DFT results

- Ba3Sc2O5I2 in I4/mmm: r2SCAN+rVV10 formation energy relative to the convex hull 8 meV/atom, E_coh per atom 5.87 eV per atom, density 5.48 g cm⁻³, SOC-corrected formation energy -3.173 eV per atom
- Rb2CdHf3O8 in R3m: r2SCAN+SOC valence-band spin splitting 0.00 meV, conduction-band spin splitting 0.00 meV
- Cs₃TlO₃ in C2/m: r2SCAN+rVV10 shifted to the HSE06 gap long-wavelength limit of the optical refractive index n∞ 1.92, ε_inf 3.68, index of refraction at 589 nm 2.00, double refraction at long wavelengths 0.098, 589 nm birefringence 0.119, Abbe coefficient 14
- C6H12Cl2CuN4O4 in P21/c: r2SCAN+rVV10 average QTAIM charge of Cu 1.27 e, average QTAIM charge of C 1.01 e, average QTAIM charge of O -1.22 e, average QTAIM charge of N -1.33 e, average QTAIM charge of H 0.37 e, average QTAIM charge of Cl -0.76 e
- Zr₂NbRh₅ in Pbam: r2SCAN resistivity × MFP, worst axis 25.7 ×10⁻¹⁶ Ω m²
- MnSb4O12 in P1: r2SCAN+U magnetic moment 0.00 μ_B/atom
- cesium tetrabromomanganate(II) in Pnma: r2SCAN+U+rVV10 rigidity modulus 5.5 GPa, Young's modulus 14.5 GPa, negative ratio of transverse to axial strain 0.32, density 3.99 g cm⁻³, bulk modulus 13.0 GPa, AU 0.75; vs experimental value: density 3.92 g/cm³ (orthorhombic, X-ray density)
- LiInWF₆ in C2/c: HSE06 theoretical smallest direct band-gap energy Eg,dir 2.10 eV
- La2CuSb4 in P-4m2: r2SCAN+rVV10 average imaginary part of the interband relative permittivity (800–2500 nm) 17
- C11H11NO4 in P21: r2SCAN+rVV10 average QTAIM charge of C 0.44 e, average QTAIM charge of H 0.12 e, average QTAIM charge of O -1.19 e, average QTAIM charge of N -1.31 e
- Cs3RbZn2Cl8 in P-3m1: r2SCAN+rVV10 electron effective mass in the ab plane 0.43 m₀, electron effective mass along c 0.42 m₀
- MgAg6Al in P-6m2: r2SCAN reflectance at a wavelength of 450 nm 72 %, reflectance at a wavelength of 550 nm 83 %, reflectance at a wavelength of 633 nm 86 %, reflectance at a wavelength of 650 nm 86 %
- Hf₅Nb in P6̄2m: r2SCAN average QTAIM charge of Hf 0.23 e, average QTAIM charge of Nb -1.14 e
- BaLaSn in I4/mmm: r2SCAN density of electronic states at εF 0.50 per eV per atom
- La4RhTe3 in P2/c: r2SCAN+rVV10 net spin magnetisation including spin-orbit coupling 0.89 μB per formula unit
- Zr₄AlSnN₂ in P6̄m2: r2SCAN spectral position of the reflectivity minimum 670 nm, R_min at the reflectivity dip 49 %